Simulation summary

Task: estimate the HSE06 result for RuI3 (space group Pmmn).
Answer: computed minimum direct band gap 1.05 eV and computed band gap including spin-orbit coupling 0.98 eV

Q: What does HSEsol give for BiLiS2 (space group Cmcm, orthorhombic)?
A: The computed band gap is 1.6 eV.

Task: estimate the HSE06 result for Ba8Hf3Zr5O24 (space group Pm-3m).
Answer: computed band gap including spin-orbit coupling 4.80 eV

Task: estimate the r2SCAN result for ReRb3O5(101) (space group P212121, orthorhombic).
Answer: γ_surf 0.2 J m⁻²

Task: estimate the r2SCAN result for RhSbSe (space group Pmn21, orthorhombic).
Answer: net magnetic moment μ 0.0 Bohr magnetons per atom

Task: estimate the r2SCAN+rVV10 result for ReVS4(001) (space group Pbcm, orthorhombic).
Answer: ionization potential 5.6 eV

Task: estimate the perturbation theory (r2SCAN) result for AgCu2VSe4 (space group P-42m) (temperature: 600, bands: hse06, carriers: holes, doping: 19).
Answer: clamped-ion permittivity ε∞ used for AMSET transport calculations 7.1

Q: What does r2SCAN give for the (211) surface of Lu2Sc2C3 (space group I213) (remark: may be polar)?
A: The γ_surf is 1.8 J m⁻².